Simulation summary

We ran r2SCAN+U on Ba$_{2}$MnNbO$_{6}$ (Pnma) and found that its ΔE$_{f}$ is -3.0 eV per atom.
We ran r2SCAN meta-GGA on Hf$_{3}$Cu$_{4}$Si$_{6}$ (I4/mmm) and found that its ΔE$_{f}$ is -0.5 eV per atom.